First-principles data

| Crystal | Space group | System | Theory | Remark | Result |
|---|---|---|---|---|---|
| MnFe8Pt3Pd4 | P4mm | - | HSE12s | - | DOS within ~0.4 eV of EF 0.305 states/eV per atom; electron spin polarization in an energy window around EF -35.90 %; largest on-site spin moment 4.216 μ_B |
| Mn5Au7 | C2/m | - | r²SCAN | - | DOS within ~0.4 eV of EF 0.386 states/eV per atom; electron spin polarization in an energy window around EF -29.11 %; largest on-site spin moment 4.188 μ_B |
| sigma-phase Ta2Al | - | -0.5% uniaxial strain along [100] | PBEsol | - | DOS within ~0.4 eV of EF 0.626 states/eV per atom; E_strained − E_unstrained 0.382 meV/atom; uniaxial stress (tension positive) -1.453 GPa |
| FeSn2 | Fddd | - | r²SCAN | doubtful: the average over energy may be far from the value at the Fermi level itself, and can even change the other way | DOS within ~0.4 eV of EF 0.478 states/eV per atom |
| WV3O8 | Cmmm | - | PBEsol | - | DOS within ~0.4 eV of EF 0.498 states/eV per atom; electron spin polarization in an energy window around EF 52.09 %; largest on-site spin moment 1.363 μ_B |
| Mn2Pt3Ni3 | P1 | - | PBEsol | - | DOS within ~0.4 eV of EF 1.172 states/eV per atom; largest on-site spin moment 2.946 μ_B |
| ZrCrSi4C6 | Pmm2 | -1% uniaxial strain along [001] | PBEsol | - | DOS within ~0.4 eV of EF 0.237 states/eV per atom; electron spin polarization in an energy window around EF 7.09 %; largest on-site spin moment 0.710 μ_B; E_strained − E_unstrained 0.862 meV/atom; uniaxial stress (tension positive) -2.414 GPa |
| Hf3Zr2Se7Te3 | P3m1 | - | SCAN+rVV10 | - | DOS within ~0.4 eV of EF 0.197 states/eV per atom |